DFT results

At the dielectric-dependent range-separated hybrid r2SCAN level, an interstitial sulfur atom inside an isolated MoS2 monolayer (2H polytype) with both in-plane lattice constants expanded by 4% shows a most stable charge with Fermi level in mid gap of 0.00 e, a highest stable charge of 1 e and a lowest stable charge of 0.00 e.
At the rev-vdW-DF2 level, Sb adatom on free-standing monolayer h-BN shows a most stable charge with Fermi level in mid gap of 0.00 e.
At the r2SCAN+rVV10 level, hafnium adatom on a single layer of InSe in vacuum, with no substrate shows a most stable charge with Fermi level in mid gap of 0.00 e.
According to rev-vdW-DF2, S-site N in free-standing 1T-PtS2 single layer has a most stable charge with Fermi level in mid gap of 0.00 e.
At the rev-vdW-DF2 level, Se-site F in free-standing 1T-SnSe2 single layer shows a most stable charge with Fermi level in mid gap of 1 e.
At the HSE level, Br_S in free-standing monolayer 2H-WS2 (remark: a further charge may be stable) shows a most stable charge with Fermi level in mid gap of 1 e, a highest stable charge of 1 e and a lowest stable charge of 0.00 e.
According to dielectric-dependent range-separated hybrid r2SCAN, S-site H in free-standing 1T-SnS2 single layer has a most stable charge with Fermi level in mid gap of 1 e, a highest stable charge of 1 e and a lowest stable charge of -1 e.
According to r2SCAN+rVV10, Ag_W in free-standing monolayer 2H-WSe2 has a most stable charge with Fermi level in mid gap of 0.00 e.
According to r2SCAN+rVV10, N_Se substitutional impurity in free-standing monolayer SnSe with a puckered honeycomb lattice has a most stable charge with Fermi level in mid gap of -1 e.
At the r2SCAN+rVV10 level, Si_Te in free-standing monolayer 2H-MoTe2 shows a most stable charge with Fermi level in mid gap of 0.00 e.
According to dielectric-dependent range-separated hybrid r2SCAN, Se-site Pt in free-standing 1T-PtSe2 single layer has a most stable charge with Fermi level in mid gap of 0.00 e and an only stable charge of 0.00 e.
According to rev-vdW-DF2, C on As's site in free-standing monolayer arsenene (buckled honeycomb) has a most stable charge with Fermi level in mid gap of 0.00 e.